Computed values

We ran DFT-r2SCAN on monoclinic cesium actinium bismuth telluride Cs2AcBiTe4 [P2/m, monoclinic] and found that its Debye characteristic temperature from elastic data is 145.9 K.
We ran HISS on a (100)-oriented surface of monoclinic Au6Ag2Zn3 intermetallic [C2/m, monoclinic] (13.9 Å thick film) and found that its N(E) within ~0.2 eV of E_F is 0.259 states/eV per atom.